DFT results

Crystal	System	Functional	Remark	Ground-state partial charge on O from Bader analysis [e]	O Bader charge (core-hole state, incl. hole charge) [e]
hydroxylated monoclinic ZrO2(-111), with 4.5 bridging OH per nm²	surface O atom (bonded to H and 2 Zr, and to Co of the adsorbate; donating an H bond to O; 0.3 Å below the adsorbate-free surface's top heavy atom) beside reacted dicobalt hexacarbonyl tert-butylacetylene (rearranged), coverage 0.75 per nm²	r2SCAN on r2SCAN+rVV10 geometries	other products may be lower	-1.30	-0.87
bare (-111) surface of monoclinic HfO2	surface O atom (bonded to 2 Hf, and to C of the adsorbate; level with the adsorbate-free surface's top heavy atom) beside intact adsorbed EtCOOH, areal coverage of 0.76 per square nanometer	r2SCAN on r2SCAN+rVV10 geometries	at best metastable, as a reacted form is lower; a bond of the surface opens	-1.27	-0.75